Calculated properties

| Compound | Space group | Case | Functional | Remark | Result |
|---|---|---|---|---|---|
| α-cristobalite SiO₂(101) surface with 4.9 single silanol groups per nm² | - | band of the O-H stretch of OH bonded to Si (2 modes per cell) at the reacting site before the step O-SiMe3* + AlCl3 → O-AlCl2* + SiMe3Cl (earlier: SiMe3(NMe2) binds at O-H and loses NMe2 as HNMe2), 1.6 nm² per periodic cell | r2SCAN+rVV10 | not checked against measurements | infrared intensity (per cell, field normal to the surface) 33 km/mol |
| gaseous ScPhCl2 | - | name: dichloro(phenyl)scandium | G0W0@ωB97X-D3(BJ)//ωB97X-D3(BJ) | not checked against measurements | binding energy of occupied level 7 (counted from the highest, with levels of like energy grouped) 12.6 eV; binding energy of occupied level 8 (counted from the highest, with levels of like energy grouped) 12.8 eV; binding energy of occupied level 9 (counted from the highest, with levels of like energy grouped) 13.1 eV; binding energy of occupied level 10 (counted from the highest, with levels of like energy grouped) 14.0 eV; binding energy of occupied level 11 (counted from the highest, with levels of like energy grouped) 15.1 eV; binding energy of occupied level 12 (counted from the highest, with levels of like energy grouped) 15.5 eV |
| gallium zinc oxide (amorphous, 1 Ga per 1 Zn) | - | O atom (bonded to 2 Ga and 1 Zn at 1.81 to 2.00 Å), melt-quench model no. 4, without defects | r²SCAN | such values missed their lab check; a learned potential made the glass | quadrupole coupling C_Q of ¹⁷O 5.18 MHz; field-gradient asymmetry η 0.49 |
| Mo2C | Pbcn | B trapped at a vacancy of C, B next to 6 Mo | r²SCAN | not checked against measurements | binding energy of interstitial B to the vacancy (positive if they attract, without zero-point energy) 1.75 eV; binding energy of interstitial B to the vacancy (positive if they attract, with zero-point energy) 1.74 eV |
| shorted metal-ferroelectric-metal structure of Pca2_1 Hf₀.₅Zr₀.₅O₂(001) with W(110) as top and bottom electrodes | - | 8 cation planes thick, ordered alloy, bcc W strained to fit the film, abrupt single-domain model, polarization counted from cubic fluorite, with Zr in place of all the outermost cations at its top interface, polarized toward the top interface, planes counted from the interface that the polarization points away from | r2SCAN+rVV10 | not checked against measurements | density of states at the Fermi level in cation plane 1 0.097 per eV per cation; density of states at the Fermi level in cation plane 2 0.0052 per eV per cation; density of states at the Fermi level in cation plane 3 0.00026 per eV per cation; density of states at the Fermi level in cation plane 4 2.2e-05 per eV per cation; density of states at the Fermi level in cation plane 5 4.9e-05 per eV per cation; density of states at the Fermi level in cation plane 6 0.00055 per eV per cation |
| InAs | - | substitutional chromium impurity at the indium site, charge state +1, 2 unpaired electrons, free-carrier scattering neglected, defect concentration 1 × 10²⁰ cm⁻³ | r2SCAN + T-matrix and Boltzmann transport | this method missed its lab check on dopants that give free carriers; the defect's scattering is probably a little low; leaves out scattering by the defect's spin or reorientation; the host's gap nearly or wholly closes in this functional | lattice thermal conductivity at 300 K (with only the defect's force-constant change) 17.5 W/(m K) |
| gaseous W(OSiH2OSiH2OSiH2OSiH2Cl)Cl4 | - | - | ωB97X-D3(BJ) | - | dipole moment 3.38 D |
| the reaction Ir(CH2CHCHCH2)(Cp)* → Ir(CH2CHCCH2)(Cp)* + H* on Ir(111) precovered with 5.6 CO per nm² | - | 1.61 nm² cell | harmonic transition-state theory on optB88-vdW//rev-vdW-DF2 | the same calculation in rev-vdW-DF2 missed its lab check on clean surfaces' barriers; the barrier may be too low, as DFT didn't follow the whole path; the saddle is mainly another motion than the bond's breaking; may be too fast, as any rise to the separated fragments isn't counted | log10 of the forward rate constant in s⁻¹ (200 °C) 9.7; log10 of the forward rate constant in s⁻¹ (300 °C) 10.3; log10 of the forward rate constant in s⁻¹ (400 °C) 10.7 |
| beta-Ga₂O₃ (C2/m) containing 3.2×10²¹ iodine atoms per cubic centimeter in place of 5.56% of its oxygen atoms | - | periodic array of neutral dopants, site beside 3 Ga (1 of them tetrahedral), at the undoped r2SCAN lattice | r²SCAN | not checked against measurements | mean linear lattice strain if the cell were freed 2.740 %; lattice strain along a if the cell were freed 2.924 %; lattice strain along b if the cell were freed 2.193 %; lattice strain normal to a and b if the cell were freed 3.102 %; linear lattice strain per dopant density 8.64 Å³; calculated change in the band gap from the dopants' lattice strain alone -0.665 eV |
| Gd-doped antipolar orthorhombic Pbca HfO₂ with 6.25% Gd on the cation sites and 1.56% charge-compensating O vacancies on the O sites | - | ε_xx = ε_yy = +1% referred to the polar phase's (001) plane, this phase's own lowest-energy orientation, one SQS realization, Hf₃₀Gd₂O₆₃ | r²SCAN | not checked against measurements; 4f levels left out | calculated band gap (counting any defect levels) 4.51 eV |
| gaseous Mo(CO)2(PF3) | - | name: dicarbonyl(trifluorophosphine)molybdenum | G0W0@ωB97X-D3(BJ)//ωB97X-D3(BJ) | not checked against measurements | binding energy of occupied level 13 (counted from the highest, with levels of like energy grouped) 18.0 eV; binding energy of occupied level 14 (counted from the highest, with levels of like energy grouped) 18.5 eV; binding energy of occupied level 15 (counted from the highest, with levels of like energy grouped) 18.7 eV; binding energy of occupied level 16 (counted from the highest, with levels of like energy grouped) 22.0 eV; binding energy of occupied level 17 (counted from the highest, with levels of like energy grouped) 33.5 eV; binding energy of occupied level 18 (counted from the highest, with levels of like energy grouped) 37.6 eV |
| Si(111):H with one H on every atop site | - | band of the bend of SiH bonded to three Si (6 modes per cell) at the reacting site after the step Si-H* + MoO2Cl2 → Si-MoO2Cl* + HCl, 1.2 nm² per periodic cell | rev-vdW-DF2 | not checked against measurements; the product may have lower forms | infrared intensity (per cell, field normal to the surface) 0.2 km/mol |